First-principles data

crystal  case  functional  remark  energy change of the surface reaction, each species adsorbed on its own [eV]
formation of CH3* and SiF* from SiFCH3* on (021)-oriented C49-TiSi2 with silicon termination (axis convention a < c < b)  -  optB88-vdW//rev-vdW-DF2  not checked against measurements  -0.30
the reaction (Cp)* → cyclo[CCHCHCHCH]* + H* on Al-terminated γ-TiAl(110)  -  r2SCAN+rVV10//rev-vdW-DF2  not checked against measurements; the slab's lower magnetic state isn't used  -0.07
reaction Ir(acac)(CO)2* + O* → Ir(CO)2* + CH3C(O)2CHC(CH3)O* on Ir(111)  acac: acetylacetonate  RPBE//rev-vdW-DF2  this method puts whole depositions too far uphill  0.54
reaction SiH4* → SiH3* + H* on Ni/Si-terminated NiSi(111) precovered with 1.9 acac per nm²  1.54 nm² cell, acac: acetylacetonate  rev-vdW-DF2  not checked against measurements  -1.02